First-principles data

r2SCAN on rescaled PBEsol geometries predicts that cleavage through a sheet of In on Co sites in the (0001) plane of hexagonal Co (P63/mmc, no. 194) (4.78 In per nm² or 1 per 4 primitive cells of the plane, neutral cell, cut between atomic planes 1.98 Å apart) (remark: not checked against measurements) has a relaxed work of separation W_sep (both surfaces combined) of 2.58 J/m^2.
RPBE on rescaled r2SCAN geometries gives cleavage through a sheet of Hf on Cu sites in the (111) plane of cubic Cu (Fm-3m, no. 225) (4.52 Hf per nm² or 1 per 4 primitive cells of the plane, neutral cell, cut between atomic planes 2.06 Å apart) (remark: not checked against measurements) a relaxed work of separation W_sep (both surfaces combined) of 2.14 J/m^2.